DFT results

r2SCAN+rVV10 predicts that the reaction In-O + NH3 → In-NH2 + H-O of one molecule with one In-O bond in a-In2O3 (reaction product at a typical 2.15 Å bond, attacked In 5-fold coordinated by O, leaving O bound to 4 In at 99°, 102° and 107° to the bond) (remark: a learned potential made the glass; other bonds change too; the attacked bond doesn't fully break) has an internuclear distance r between the attacked indium and the leaving oxygen of 2.24 Å, an In–N distance (attacked atom to the molecule's N) of 2.24 Å, a distance d(N–H) between the molecule's N and the H being transferred of 3.25 Å and a distance between the leaving-group oxygen and the transferring hydrogen of 0.99 Å.